Computed values

| Compound | Space group | Case | Functional | Remark | Result |
|---|---|---|---|---|---|
| monoclinic Ca2CrO6V | P21/c, no. 14 | - | r²SCAN+U | - | crystallographic density D_x 4.36 g cm⁻³; E_hull (compound itself excluded from the hull) 41 meV/atom |
| rhombohedral Br3GeI3Na2Sn | R3, no. 146 | - | r²SCAN+rVV10 | - | d_h 43.3 pC/N; minimum principal piezoelectric strain coefficient for a field along the polar axis -20.3 pC/N; maximum shear piezoelectric coefficient 76.2 pC/N; maximum thickness-shear electromechanical coupling coefficient k² 11.3 % |
| orthorhombic Mg2S4Ti | Cmmm, no. 65 | - | rev-vdW-DF2 | - | magnetic moment per atom 0.00 Bohr magnetons per atom |
| orthorhombic AlGd2O7Sb | Imma, no. 74 | - | r2SCAN | - | magnetic moment per atom 0.00 Bohr magnetons per atom |
| tetragonal BeMgSe2 | I-42d, no. 122 | - | r²SCAN+rVV10, quasi-harmonic to first order | - | mean linear thermal expansion coefficient at 300 K from r2SCAN 7.0 ×10⁻⁶ K⁻¹; r²SCAN mean coefficient of linear thermal expansion (CLTE) between 300 and 1000 K 8.4 ×10⁻⁶ K⁻¹; average Grüneisen parameter at 300 K (r2SCAN) 0.78; constant-volume thermal pressure coefficient at 300 K from the r2SCAN functional 1.32 MPa/K |
| MgAl14O18(NO3)2(OH)6 | P-1 | - | r²SCAN+rVV10 | - | E_hull (compound itself excluded from the hull) 36 meV/atom |
| monoclinic Cl3OPr2 | C2/m, no. 12 | - | r²SCAN+rVV10 | - | modulus of elasticity in shear 21 GPa; elastic modulus (E) 54 GPa |
| rhombohedral MgO6Rh2Ti | R3, no. 146 | - | r²SCAN+U | - | calculated VBM–CBM gap 1.66 eV |
| hexagonal BeCa2F2Si | P63/mmc, no. 194 | - | r2SCAN | - | modulus of elasticity in shear 54 GPa; elastic modulus (E) 130 GPa |
| rhombohedral Ca2Ga8Pt9 | R-3m, no. 166 | - | r2SCAN | - | magnetic moment per atom 0.00 Bohr magnetons per atom |
| CaGd2ThAs4 | Cmmm | - | r²SCAN+rVV10 | - | crystallographic density D_x 7.02 g cm⁻³; cohesive energy per atom 5.34 eV atom⁻¹; N(E_F) 0.012 per eV per atom |
| Hf2N2Cl | P-3m1 | - | r2SCAN | - | ΔE_f -1.76 eV atom⁻¹ |
| CuBO2 | I-42d | - | r2SCAN | - | compression modulus 226 GPa |
| Sr2Ga2O5 | Ima2 | wavelength: 248, thickness: 2000, diameter: 80, bias: 5, gap: HSE06, bands: semilocal, shift: 0.57 | a photodiode's simulation (drift-diffusion from r²SCAN and HSE06, with an input set by hand) | with an input set by hand | photodetector bandwidth 4.93 GHz; quantum efficiency at a wavelength of 248 nm 100 %; bandwidth-efficiency product 4.93 GHz; saturation current density J_sat 699.1 A/cm² |
| rhombohedral Na2Nb4O8Zn | R-3m, no. 166 | - | HSE06 | - | calculated VBM–CBM gap 1.74 eV |
| monoclinic Hf5N5Ti | C2/m, no. 12 | - | r2SCAN | - | r2SCAN superconducting gap anisotropy on the Fermi surface 107 %; ξ_clean (r²SCAN) 80 nm; London penetration depth λ_L in the clean limit 65 nm; r2SCAN product λ⟨ω²⟩ of EPC constant and mean square phonon frequency 718 meV²; logarithmic average phonon frequency ω_log in r2SCAN 20.8 meV |